{"compound": "1:2 ordered perovskite Nb2CaBa3O9", "method": "the RPA on formation and cohesion (on PBEsol's orbitals)", "formation energy by the RPA [eV per atom]": -3.17}
{"compound": "InPd2Sc2", "space_group": "P4/mbm, tetragonal", "method": "the RPA on formation and cohesion (on PBEsol's orbitals)", "remark": "from fcc In", "formation energy by the RPA [eV per atom]": -0.86}
{"compound": "Ni2MgSb", "space_group": "Fm-3m, cubic", "method": "the RPA on formation and cohesion (on PBEsol's orbitals)", "formation energy by the RPA [eV per atom]": -0.27}
{"compound": "ZnPd2Nb", "space_group": "P4/mmm, tetragonal", "method": "the RPA on formation and cohesion (on PBEsol's orbitals)", "formation energy by the RPA [eV per atom]": -0.50}